{"compound": "D019 AlLa3", "method": "hybrid DFT (HSE06)", "density of states within about 0.2 eV of the Fermi energy [states/eV per atom]": 0.894}
{"compound": "MoSi2", "space_group": "Pnma", "system": "(001) surface, 4.2 Å film", "method": "DFT (PBEsol)", "surface formation energy [J m-2]": 2.82}
{"compound": "ordered Ba2Zn0.25Hg0.75O3", "space_group": "P1", "method": "DFT (PBEsol)", "E_form [eV/atom]": -2.03}
{"compound": "CSn2Y4", "space_group": "I4/mmm", "system": "(100) facet, 11.8 Å thick film", "method": "hybrid DFT (HSE06)", "vacuum work function [eV]": 3.26}
{"compound": "NaLi2Sc6Nb3N12", "space_group": "Fmm2", "method": "r2SCAN+D3(BJ)", "direction-averaged hole mass mh (harmonic mean) [m_e]": 1.196, "frequency of the highest optical mode at Γ in the computed cell [cm-1]": 783.9, "enthalpy of mixing ΔH_mix from the Fmm2 end members LiSc2NbN4 and NaSc2NbN4 [meV atom⁻¹]": -0.252}
{"compound": "Ba3V2O3S4", "space_group": "P63", "system": "Nb substituting for V (3-fold site), 1 in 4", "method": "TM", "density of states within about 0.4 eV of the Fermi energy [states/eV per atom]": 0.200, "degree of spin polarisation around EF [%]": 84.28, "total magnetization of the cell [μ_B]": 3.996, "max. atomic spin moment ms [μ_B]": 1.756}
{"compound": "S4Sc5Si", "space_group": "I4/m", "system": "Ni replacing Si (NiSi), 1-in-4 replacement", "method": "DFT (r2SCAN)", "cell parameter a [Å]": 8.319, "length of lattice vector c [Å]": 5.258, "average nearest-neighbor distance at the 6-coordinate dopant site [Å]": 2.518, "per-atom volume change ΔV/V0 [%]": -0.559}
{"compound": "GaNSc3", "space_group": "Pm-3m", "system": "neutral N-on-Ga antisite defect (NGa), relative to the pure elements, supercell of 35 atoms", "method": "r2SCAN+SOC", "remark": "doubtful: it includes the strain energy of another functional's geometry", "defect formation enthalpy ΔHf [eV]": 1.90}
{"compound": "ordered In0.75Ga0.25As0.875Sb0.125", "space_group": "Cm", "system": "Ge replacing In (GeIn) (site 2 of 6), 1-in-18 replacement", "method": "SG4", "remark": "doubtful: it includes the strain energy of another functional's geometry", "substitution energy E_sub [eV]": 0.79}
{"compound": "HSe2V", "system": "isolated sheet", "method": "vdW-DF-cx", "electron affinity χ [eV]": 4.44}
{"compound": "ordered Hf0.5Zr0.25Ti0.25Se2", "space_group": "P2", "system": "isolated sheet, thickness of 2 layers", "method": "DFT (LDA)", "electron affinity χ [eV]": 5.58}
{"compound": "ordered Mg0.25Cd0.25Zn0.5Se", "space_group": "Pmm2", "system": "neutral Se-site vacancy (VSe) (next to 2 Cd and 2 Zn), relative to the pure elements, supercell of 32 atoms", "method": "r2SCAN+D4", "defect formation enthalpy ΔHf [eV]": 3.25}
{"compound": "TaNbRu5Co", "space_group": "P4/mmm", "system": "Pt substituting for Co, 1 in 4", "method": "hybrid DFT (HSE06)", "substitution energy E_sub [eV]": -1.97}
{"compound": "CuPd2Sc3", "space_group": "P-3m1", "system": "(10-10) facet, 11.9 Å thick film", "method": "DFT (PBEsol)", "vacuum work function [eV]": 3.39}
{"compound": "NbS8Ta2W", "space_group": "P3m1", "system": "neutral S-site vacancy (VS) (site 8 of 8), calculated in a cell of 48 atoms", "method": "DFT (LDA)", "remark": "doubtful: the cells may differ in a second way, such as a distortion that only some of them made, so their differences needn't come from the stated change", "density of states within about 0.4 eV of the Fermi energy [states/eV per atom]": 0.542}
{"compound": "AsPd8Zn2", "space_group": "Immm", "system": "neutral Zn-on-Pd antisite defect (ZnPd) (next to 8 Pd and 4 Zn), relative to the pure elements, supercell of 33 atoms", "method": "PET-MAD-S 1.6 (machine-learned potential)", "defect formation enthalpy ΔHf [eV]": -0.80}
{"compound": "Al12W", "space_group": "Im-3", "method": "DFT (r2SCAN)", "density of states within about 0.4 eV of the Fermi energy [states/eV per atom]": 0.315}
{"compound": "CuS2Y", "space_group": "P3m1", "system": "(11-20) facet, 5.8 Å thick film", "method": "DFT (PBEsol)", "calculated lowest direct band-gap energy E_dir [eV]": 1.400}
{"compound": "infinite-layer LaNiO2", "system": "Hf replacing Ni (HfNi), 1-in-8 replacement", "method": "DFT (r2SCAN)", "degree of spin polarisation around EF [%]": 1.92, "max. atomic spin moment ms [μ_B]": 1.074}
{"compound": "Ag4Ba2InSn3", "space_group": "C222", "method": "r2SCAN+SOC", "density of states within about 0.4 eV of the Fermi energy [states/eV per atom]": 0.482}
{"compound": "CoFe4NiPd2", "space_group": "P4mm", "system": "(110) facet, 9.4 Å thick film", "method": "DFT (PBEsol)", "mean nearest-neighbour distance [Å]": 2.447, "separation of the film's two opposite outermost atomic planes [Å]": 7.762, "minimum atomic pair distance r_min [Å]": 2.329}
{"compound": "CuIrGeS4", "space_group": "Imma", "system": "Si substituting for Ge, 1 in 4", "method": "DFT (LDA)", "remark": "doubtful: it includes the strain energy of another functional's geometry", "substitution energy E_sub [eV]": -0.91}
{"compound": "ordered Sc0.25In0.375Ga0.375N", "space_group": "Cm", "system": "neutral N-site vacancy (VN) (site 6 of 8), relative to the pure elements, supercell of 32 atoms", "method": "DFT (r2SCAN)", "defect formation enthalpy ΔHf [eV]": 2.48}
{"compound": "Al2GeMn", "system": "(001) slab, roughly 8 angstroms thick, using the ordered phase's crystallographic axes", "method": "DFT (r2SCAN)", "remark": "doubtful", "vacuum work function [eV]": 3.43}
{"compound": "Nb3S4", "space_group": "P-3m1", "system": "isolated sheet, thickness of 2 layers", "method": "HSE06+D3(BJ)", "density of states within about 0.2 eV of the Fermi energy [states/eV per atom]": 0.241}
{"compound": "Co8Mn", "space_group": "I4/mmm", "system": "(001) facet, 6.9 Å thick film", "method": "vdW-DF2", "remark": "doubtful", "degree of spin polarisation around EF [%]": -52.96}
{"compound": "Pd2Ta", "space_group": "Immm", "system": "(010) facet, 5.8 Å thick film", "method": "HISS", "density of states within about 0.2 eV of the Fermi energy [states/eV per atom]": 0.500}
{"compound": "AsLaZr", "space_group": "P4/nmm", "method": "DFT (r2SCAN)", "average volume per atom [A^3/atom]": 24.9}
{"compound": "Mo8NbW3", "space_group": "Cmmm", "system": "(010) facet, 14.1 Å thick film", "method": "DFT (PBEsol)", "vacuum work function [eV]": 4.14}
{"compound": "Ag2BaGeSeTe3", "space_group": "P1", "method": "hybrid DFT (HSE06)", "calculated energy separation between the highest filled and lowest empty states [eV]": 0.691}
{"compound": "Ti4RuAg", "space_group": "P4/mmm", "system": "(110) surface, 4.2 Å film", "method": "hybrid DFT (HSE06)", "vacuum work function [eV]": 4.10}
{"compound": "Co2Fe5NiPt2", "space_group": "P4mm", "system": "(110) facet, 5.7 Å thick film", "method": "r2SCAN+rVV10", "vacuum work function [eV]": 4.93}